With r2SCAN with half a core hole, we obtain for an O atom (neighbours Ga at 1.82 Å (which has 4 O), Zn at 1.95 Å (4 O), In at 2.02 Å (6 O), In at 2.61 Å (6 O); 3.82 Å from the defect) at an O vacancy (charge +2; the missing O was bonded to 1 In, 1 Ga and 1 Zn; nearest metals Zn at 2.3 Å, In at 3.3 Å, Ga at 3.3 Å and In at 3.6 Å) in amorphous InGaZnO₄ with a low mass density of 4.75 g cm⁻³ (remark: such values missed their lab check; a learned potential made the glass) an oxygen K-edge absorption threshold shift ΔE relative to the same atom in the absence of the defect of 0.28 eV and an O K-edge XAS centroid shift vs. the same atom in the defect-free structure of 0.05 eV.